DFT results

1. NbSe3 [P21/m], r2SCAN structure, axes b < a < c: r²SCAN + spin-orbit coupling + Boltzmann transport with a constant relaxation time (remark: the same calculation in r2SCAN missed its lab check on Hall coefficients for a constant mean free path; without dispersion, so weakly bound layers or chains may lie too far apart; so anisotropic that a polycrystal's value can lie far from the mean; numerically unsure, as it hardly conducts in one direction) directional mean of the ordinary Hall coefficient for ω$_{cτ}$ ≪ 1 at 295 K (R$_{H}$ < 0 for electrons) -28.6 ×10⁻¹⁰ m³/C
2. V [Im-3m], r2SCAN structure: HSE06 + Boltzmann transport with a constant relaxation time (remark: the same calculation in r2SCAN missed its lab check on Hall coefficients for a constant mean free path) ordinary Hall coefficient for ω$_{cτ}$ ≪ 1 at 295 K (R$_{H}$ < 0 for electrons) 0.704 ×10⁻¹⁰ m³/C
3. LiRhGa$_{2}$ [Fm$\bar{3}$m], geometry optimized at the r²SCAN level: LAK + Boltzmann transport with a constant relaxation time (remark: the same calculation in r2SCAN missed its lab check on Hall coefficients for a constant mean free path) ordinary Hall coefficient for ω$_{cτ}$ ≪ 1 at 295 K (R$_{H}$ < 0 for electrons) 0.967 ×10⁻¹⁰ m³/C
4. Zr$_{3}$Pd$_{4}$ [R$\bar{3}$], geometry optimized at the r²SCAN level: r²SCAN + spin-orbit coupling + Boltzmann transport with a constant mean free path (remark: the same calculation in r2SCAN missed its lab check; a component's sign depends on the scattering that is assumed) ordinary R$_{H}$ at 295 K (H ∥ a, low-field limit, negative if electron-like) 4.68 ×10⁻¹⁰ m³/C, low-field ordinary R$_{H}$ (295 K, H ∥ c) 3.15 ×10⁻¹⁰ m³/C, directional mean of the ordinary Hall coefficient for ω$_{cτ}$ ≪ 1 at 295 K (R$_{H}$ < 0 for electrons) 4.17 ×10⁻¹⁰ m³/C
5. Zr$_{2}$Si [I4/mcm], geometry optimized at the r²SCAN level: HSE06 + Boltzmann transport with a constant relaxation time (remark: the same calculation in r2SCAN missed its lab check on Hall coefficients for a constant mean free path; a component's sign depends on the scattering that is assumed; so anisotropic that a polycrystal's value can lie far from the mean) ordinary R$_{H}$ at 295 K (H ∥ a, low-field limit, negative if electron-like) 1.24 ×10⁻¹⁰ m³/C, low-field ordinary R$_{H}$ (295 K, H ∥ c) 21.4 ×10⁻¹⁰ m³/C, directional mean of the ordinary Hall coefficient for ω$_{cτ}$ ≪ 1 at 295 K (R$_{H}$ < 0 for electrons) 7.94 ×10⁻¹⁰ m³/C
6. Y5S7 [C2/m], r2SCAN structure, axes b < c < a: PBEsol + Boltzmann transport with a constant relaxation time (remark: the same calculation in r2SCAN missed its lab check on Hall coefficients for a constant mean free path; a component's sign depends on the scattering that is assumed; so anisotropic that a polycrystal's value can lie far from the mean) directional mean of the ordinary Hall coefficient for ω$_{cτ}$ ≪ 1 at 295 K (R$_{H}$ < 0 for electrons) -10.4 ×10⁻¹⁰ m³/C
7. ZrMoSi [Pnma], r2SCAN structure, axes b < a < c: r²SCAN + Boltzmann transport with a constant mean free path (remark: this method missed its lab check; a component's sign depends on the scattering that is assumed; the bands' parts of the mean Hall coefficient nearly cancel, so unequal scattering could change even its sign) ordinary R$_{H}$ at 295 K (H ∥ a, low-field limit, negative if electron-like) 1.25 ×10⁻¹⁰ m³/C, low-field Hall coefficient R$_{0}$ for H ∥ b at T = 295 K -3.65 ×10⁻¹⁰ m³/C, low-field ordinary R$_{H}$ (295 K, H ∥ c) -0.658 ×10⁻¹⁰ m³/C, directional mean of the ordinary Hall coefficient for ω$_{cτ}$ ≪ 1 at 295 K (R$_{H}$ < 0 for electrons) -1.02 ×10⁻¹⁰ m³/C
8. Sr$_{3}$Al$_{2}$Ge$_{2}$ [Immm], r2SCAN-optimized geometry with lattice parameters a < b < c: HSE06 + Boltzmann transport with a constant relaxation time (remark: the same calculation in r2SCAN missed its lab check on Hall coefficients for a constant mean free path; so anisotropic that a polycrystal's value can lie far from the mean) ordinary R$_{H}$ at 295 K (H ∥ a, low-field limit, negative if electron-like) 6.07 ×10⁻¹⁰ m³/C, low-field Hall coefficient R$_{0}$ for H ∥ b at T = 295 K 1.02 ×10⁻¹⁰ m³/C, low-field ordinary R$_{H}$ (295 K, H ∥ c) 5.38 ×10⁻¹⁰ m³/C, directional mean of the ordinary Hall coefficient for ω$_{cτ}$ ≪ 1 at 295 K (R$_{H}$ < 0 for electrons) 4.16 ×10⁻¹⁰ m³/C
9. Li$_{2}$AgPb [F$\bar{4}$3m], geometry optimized at the r²SCAN level: PBEsol + Boltzmann transport with a constant relaxation time (remark: the same calculation in r2SCAN missed its lab check on Hall coefficients for a constant mean free path) ordinary Hall coefficient for ω$_{cτ}$ ≪ 1 at 295 K (R$_{H}$ < 0 for electrons) 2.50 ×10⁻¹⁰ m³/C
10. La3AlC [Pm-3m], r2SCAN structure: LAK + Boltzmann transport with a constant mean free path (remark: the same calculation in r2SCAN missed its lab check) ordinary Hall coefficient for ω$_{cτ}$ ≪ 1 at 295 K (R$_{H}$ < 0 for electrons) 4.58 ×10⁻¹⁰ m³/C
11. CaZn$_{2}$Al$_{2}$ [I4/mmm], geometry optimized at the r²SCAN level: r²SCAN + Boltzmann transport with a constant relaxation time (remark: this method missed its lab check on Hall coefficients for a constant mean free path) ordinary R$_{H}$ at 295 K (H ∥ a, low-field limit, negative if electron-like) 0.977 ×10⁻¹⁰ m³/C, low-field ordinary R$_{H}$ (295 K, H ∥ c) 0.352 ×10⁻¹⁰ m³/C, directional mean of the ordinary Hall coefficient for ω$_{cτ}$ ≪ 1 at 295 K (R$_{H}$ < 0 for electrons) 0.768 ×10⁻¹⁰ m³/C
12. LiPdH [P4/mmm]: r²SCAN + Boltzmann transport with electron-phonon scattering (remark: this method missed its lab check on Hall coefficients for a constant mean free path) ordinary R$_{H}$ at 295 K (H ∥ a, low-field limit, negative if electron-like) -4.55 ×10⁻¹⁰ m³/C, low-field ordinary R$_{H}$ (295 K, H ∥ c) 0.628 ×10⁻¹⁰ m³/C, directional mean of the ordinary Hall coefficient for ω$_{cτ}$ ≪ 1 at 295 K (R$_{H}$ < 0 for electrons) -2.83 ×10⁻¹⁰ m³/C, Hall mobility μ$_{H}$ limited by electron-phonon scattering (T = 295 K, from orientationally averaged quantities) 27 cm² V⁻¹ s⁻¹